First-principles data

formula  symmetry  system  theory  remark  result
ZrSe  P4/nmm  -  DFT (r2SCAN)  -  cell volume per atom 21 A^3/atom
Zr3Pd5  P4/mmm  -  MS1  -  average DOS within approximately ±0.4 eV of the Fermi level 0.541 states/eV per atom
ordered Na0.25Li0.75O  C2/m  -  BLYP+D3  doubtful: it includes the strain energy of another functional's geometry  ΔE_mix vs. P63/mmc LiO and P63/mmc NaO 56.27 meV atom⁻¹
(10-10)-oriented InSbTe2 surface  R-3m  thickness t = 7.7 Å  HISS  -  E_vac − E_CBM 4.0 eV